| Formula | Space group | System | Method | Remark | Result |
|---|---|---|---|---|---|
| In_Al near the a-Al2O3/a-InGaZnO4 interface | - | distance to interface 1 = 0.2 Å, in a-InGaZnO4, O coordination number 5 | r²SCAN | one site in one model; a metastable level in HSE06; the same calculation in HSE06 missed its lab check | Fermi level above the amorphous InGaZnO4 VBM at which charge states +2 and +1 have equal formation energy 0.44 eV; Fermi level above the amorphous InGaZnO4 VBM at which charge states +1 and 0 have equal formation energy 0.13 eV |
| wurtzite AlN alloyed with Sc at 20.8% of the cation sites | - | cell and ions relaxed to zero stress, single Al38Sc10N48 SQS cell | HSE06 | this method missed its lab check | computed E_gap (counting any defect levels) 5.05 eV |
| Ta | Im-3m | Ti diffusion by exchange with a vacancy, replacing tantalum, with a tantalum-site vacancy as its partner | r²SCAN | not checked against measurements | 3D migration barrier 0.80 eV; E_saddle,max (solute hops) − E_min (solute–vacancy pair) 0.57 eV; impurity–vacancy binding energy (positive if attractive) 0.18 eV |
| a-Si2N2O (NH2: 1.7 nm⁻², OH: 3.4 nm⁻², NH: 3.4 nm⁻²) | - | reaction O-H* + PH2(tBu) → O-PH(tBu)* + H2 (PH2(tBu) = (tert-butyl)phosphine), simulation cell cross-section 1.18 nm² | r2SCAN+rVV10 | not checked against measurements; its edge-sharing tetrahedra may be unusually reactive; one patch of a glass that a learned potential made; the slab has a lower form | net reaction energy with reactants and products at infinite separation -0.35 eV |
| 4H-SiC | P63mc | defect pair of a B atom occupying a Si lattice site and a F atom occupying a C lattice site (B_Si–F_C), 4H polytype, charge state 0, point group Cs | r²SCAN | - | ⟨d(B–C)⟩ over 3 C neighbors of the defect B 1.649 Å; fluorine–silicon bond distance in the defect center 1.635 Å; total magnetic moment (spin contribution) 0 Bohr magnetons |
| H at the coincidence interface of Rh(111) with Ti-terminated TiN(111) | - | one solute atom per 1.00 nm², matched at 16:13 surface cells, rotated by 13.9°, TiN strained by -0.4% and -0.4% | r²SCAN | not checked against measurements; an idealized interface, with no sites tried inside the TiN | solute trapping energy at the most stable trap site relative to an interstitial site in bulk Rh, negative if trapped -0.32 eV |
| TaN(10-11) surface reaction TaF3* → TaF2* + F* (ε phase, N-terminated slab) | - | - | optB88-vdW//rev-vdW-DF2 | this method puts whole depositions too far uphill | ΔrE for separately adsorbed species -0.49 eV |
| rutile SnO2 | P42/mnm | interstitial H (H_i), q = +1, defect density 1×10²⁰ cm⁻³, without phonon-carrier scattering, orientational average | r2SCAN + T-matrix and Boltzmann transport | this method missed its lab check on dopants that give free carriers; the defect's scattering is probably a little low | κL (300 K, massless defect, IFC perturbation only) 41.9 W/m·K |
| pristine (111) face of Cu2O | - | ordered monolayer of the sulfonic acid C10H5F17O3S (R-SO3H → RSO3* + H*, R = 1H,1H,2H,2H-perfluorodecyl, H* on a surface anion), grafting density 3.23 molecules/nm², 1 per simulation cell | BEEF-vdW on rev-vdW-DF2 geometries | this kind of calculation missed its lab check; such changes were mostly too negative; a non-stoichiometric surface may be more stable; includes a rearrangement of the surface | Φ_coated − Φ_uncoated (step in E_vac at zero band bending) 0.58 eV |
| post-reaction complex of the abstraction MoO2Br2 + H → MoO2Br + HBr in the gas phase | - | total electron spin 1/2 | ωB97M-V//ωB97X-D3(BJ) | not checked against measurements | relative enthalpy at 298 K (vs. separated reactants) -78.8 kJ mol⁻¹ |
| reaction CoCl2(AsH3)(g) + e⁻ → CoCl(AsH3)⁺(g) + Cl(g) + 2e⁻ | - | - | PBE0-D3(BJ)//ωB97X-D3(BJ) | not checked against measurements | 0 K thermochemical limit for the reaction 11.09 eV |
| a-In–Ga–Zn–O with cation ratio In:Ga:Zn = 1:3:2 | - | O atom (neighbours Ga at 1.86 Å (which has 3 O), Ga at 1.89 Å (4 O), In at 2.24 Å (5 O); 3.12 Å from the defect) at an O vacancy (charge +1; the missing O was bonded to 1 In, 1 Ga and 1 Zn; nearest metals Ga at 1.7 Å, Zn at 2.0 Å, In at 2.5 Å, Ga at 3.1 Å and In at 3.5 Å) | LAK on r2SCAN geometries | a learned potential made the glass; this form is never the stable one in HSE06 | spin-up minus spin-down s-electron count in the atomic PAW sphere 0.006 electrons; p component of the local spin magnetization in the PAW sphere 0.072 electrons |
| otherwise H-terminated Si(001)-(2×1) | - | reaction SiHCl3(g) → SiCl3* + H* (dissociative adsorption) at the two atoms of one dimer (bare Si and bare Si), periodic surface cell, 2.36 nm² | r2SCAN+rVV10 | - | ΔZPE‡ (transition state minus adsorbed state) -0.02 eV; zero-point vibrational contribution to the energy of the activated complex, relative to the separated reactants -0.02 eV; change in the pre-reaction adsorption energy on including ZPE 0.01 eV; ZPE contribution to the overall reaction energy, from the separated reactants to the product 0.01 eV |
| amorphous ternary oxide containing gallium and zinc in a mole ratio of 2 to 1 | - | Zn atom (neighbours O at 1.90, 1.90 and 1.94 Å; nearest metal Zn at 2.97 Å; 2.58 Å from the defect) at an O vacancy (charge +2; the missing O was bonded to 2 Ga and 1 Zn; nearest metals Zn at 2.6 Å, Ga at 2.9 Å, Ga at 3.0 Å, Ga at 3.1 Å and Ga at 3.2 Å) | HSE06 ΔSCF on r2SCAN geometries | not checked against measurements; a learned potential made the glass; without the cell's charged background, about 0.2 eV higher per unit of positive charge | Zn 2p core-level binding energy shift relative to the Zn average in the defect-free film 0.53 eV |
| gaseous VO(OMe)⁺ | - | doublet, cation of: methoxooxovanadium | ωB97X-D3(BJ) | - | minimum V–O distance between central atom and ligand 1.532 Å; longest V–O distance from the central atom to a ligand 1.700 Å; O-V-O bond angle 118 deg |
| LaAl2 | Fd-3m | La antisite on the Al site (La_Al) | RPBE + dilute-defect thermodynamics with r2SCAN vibrations | not checked against measurements | log10 of the equilibrium defect concentration per lattice site at 400 °C in the stoichiometric crystal -12.4; log10 of the equilibrium defect site fraction (per lattice site) at 400 °C, 0.2 at.% Al excess -20.5; log10 of the equilibrium defect site fraction (per lattice site) at 400 °C, 0.2 at.% La excess -2.7 |